DFT results

Within ωB97M-V/SMD//B3LYP-D4, NH₃-promoted Si–N hydrolysis of the silicon nitride model cluster SiF₃-NHSiH₃ in water (3 further explicit waters, etchant at 1 mol/L, associative path) (remark: this method missed its lab check) is found to have a ΔG(separated reactants → product complex) at 25 °C of -62.1 kJ mol⁻¹.
The reaction Hf(NO3)4 → Hf(NO3)4* (between the inhibitors) at a full inhibitor layer of acetylacetone (enol) (bound by Hacac → C5H7O2* + ½ H2; 2.5 per nm²) on bare Ru(0001) (1.57 nm² cell) was studied in optB88-vdW//r2SCAN+rVV10 (remark: not checked against measurements; other bonds change too; the inhibitors move aside, over an unknown barrier), where its adsorbed-product state energy with respect to the isolated reactants equals -3.88 eV.